Calculated properties

ligand exchange between RhCl(PF3)2 and SiH3N(CH3)2 to give Rh(N(CH3)2)(PF3)2 and SiH3Cl in the gas phase by collision-limit rate theory on PBE0-D3(BJ)//ωB97X-D3(BJ) (remark: not checked against measurements; no saddle was found, and the real rate may be far lower) → log10 of the upper-bound bimolecular rate constant in cm³/(molecule·s) at 100 °C (high-pressure limit) -13.5, log10 of the upper-bound bimolecular rate constant in cm³/(molecule·s) at 200 °C (high-pressure limit) -12.9, log10 of the upper-bound bimolecular rate constant in cm³/(molecule·s) at 300 °C (high-pressure limit) -12.4, log10 of the upper-bound bimolecular rate constant in cm³/(molecule·s) at 400 °C (high-pressure limit) -12.1
vapor-phase ligand metathesis of AlCl3 with AlI3 giving AlCl2I and AlClI2 by collision theory for hard spheres 5 Å across (remark: not checked against measurements; no saddle was found, and the real rate may be far lower) → log10 of the upper-bound bimolecular rate constant in cm³/(molecule·s) at 100 °C (high-pressure limit) -9.7, log10 of the upper-bound bimolecular rate constant in cm³/(molecule·s) at 200 °C (high-pressure limit) -9.7, log10 of the upper-bound bimolecular rate constant in cm³/(molecule·s) at 300 °C (high-pressure limit) -9.6, log10 of the upper-bound bimolecular rate constant in cm³/(molecule·s) at 400 °C (high-pressure limit) -9.6